Computed values

Task: estimate the HSE06-D3(BJ)//r2SCAN+rVV10 result for the reaction O-H* + MoO2Cl2 → O-MoO2Cl* + HCl at a full inhibitor layer of iodoethane (bound by EtI + H* → C2H5* + HI; 4.5 per nm²) on a-Al2O3 with a surface OH coverage of 7.2 per nm² (simulation cell cross-section 1.11 nm²) (remark: not checked against measurements; one patch of a glass that a learned potential made; the separated products may be too high; the slab has a lower form).
Answer: reaction energy from the separated reactants to the separated products -0.52 eV

Task: estimate the optB88-vdW//rev-vdW-DF2 result for Ta(CH3O)5* + H* → Ta(CH3O)4* + CH3OH* on Si-terminated TaSi2(10-12) (remark: this method puts whole depositions too far uphill).
Answer: surface reaction energy ΔE, each adsorbate in its own cell 0.35 eV